DFT-HSE06 predicts that trigonal Sc2MnRh3 in No. 164 has a computed bandgap energy of 0.00 eV.